Task: estimate the r2SCAN+rVV10 result for RbNbSeS in P63mc, No. 186.
Answer: net magnetic moment μ 0.00 Bohr magnetons per atom

Task: estimate the DFT-HSE06 result for RbMgBi in P4/nmm, No. 129.
Answer: calculated smallest direct band-gap energy Eg,dir 0.92 eV

Q: What does DFT-r2SCAN give for Al3O4(OH) in P1, No. 1?
A: The ion-clamped dielectric constant (r²SCAN) is 2.96.

Task: estimate the DFT-r2SCAN result for the (101) surface of MoB in Pnma.
Answer: specific surface energy 2.72 J/m²

Task: estimate the DFT-r2SCAN result for δ-BiB3O6.
Answer: G 115 GPa and tensile modulus 274 GPa

Q: What does HSE06, as a correction to r2SCAN+rVV10 give for the (001) surface of W3Mo2O15 in P21/m?
A: The HSE06-calculated ionization energy (IE) is 9.50 eV and the E_vac − E_CBM (HSE06, most stable face) is 6.90 eV.

Q: What does r2SCAN+rVV10 give for Zr6TlAl6C9Sb2 in P-3m1, No. 164?
A: The enthalpy of formation is -0.58 eV per atom.

Task: estimate the DFT-r2SCAN result for the (11-26) surface of ScTi2Mo2Tc2 in R-3m.
Answer: specific surface energy 2.61 J/m²